Calculated properties

Li on Si's site in 4H-SiC [P63mc] (4H polytype, quasi-cubic (k) Si site, neutral, 3 unpaired electrons, 1e20 defects/cm³) was studied in HSE06 (partly with r2SCAN force constants) + T-matrix and Boltzmann transport (remark: the same calculation in r2SCAN missed its lab check; leaves out scattering by the defect's spin or reorientation; the change in the bonds probably reaches beyond the atoms calculated; from a small supercell, whose images affect the defect strongly), where its mean phonon-defect scattering rate (2 THz) equals 0.72 ns⁻¹, its mean phonon-defect scattering rate (3 THz) equals 3.9 ns⁻¹, its mean phonon-defect scattering rate (4 THz) equals 14 ns⁻¹, its mean phonon-defect scattering rate (6 THz) equals 170 ns⁻¹, its mean phonon-defect scattering rate (8 THz) equals 160 ns⁻¹ and its mean phonon-defect scattering rate (12 THz) equals 110 ns⁻¹.